| crystal | space group | system | method | orbital magnetic moment μL of the most magnetic species [μB] |
|---|---|---|---|---|
| MnOsSe2 | P-4m2 | - | LDA | 0.099 |
| MnPtNi2 | P4/mmm | - | PBEsol | 0.079 |
| MnCo2Al | Fm-3m | +0.75% biaxial strain in the (001) plane | LDA | 0.026 |
| CrIrTiZn | F-43m, No. 216 | under uniaxial strain of -3% in the [001] direction | WC | 0.039 |